compound & symmetry & functional & remark & total magnetic moment per atom [μB per atom] \\
\hline
Mn2Fe5Al & I4/mmm & HSE06 hybrid DFT & doubtful: the cell isn't fully relaxed & 2.70 \\